| Compound | Symmetry | Case | Method | Result |
|---|---|---|---|---|
| SrPtSi | P213 | (001) surface, 12.9 Å film | WC | DOS near EF (about ±0.2 eV) 0.429 states/eV per atom |
| trigonal ScGe2SbTe5 | P3m1, #156 | - | optB88-vdW | theoretical width of the largest electronic gap close to EF 0.421 eV; theoretical energy gap between occupied and unoccupied states 0.421 eV |
| trigonal InGaSbAs(11-20) surface | P3m1, #156 | 8.5 Å film | LDA | surface energy per unit area 0.39 J/m² |
| rhombohedral Al8C4SO3 | R3m, #160 | - | HSE06 | theoretical electronic band gap 0.42 eV |